{"formula": "WTa3C4", "sg": "P2/m, No. 10", "xc": "r²SCAN+rVV10", "mean density of states in a window of roughly ±0.4 eV centred on EF [states/eV per atom]": 0.325}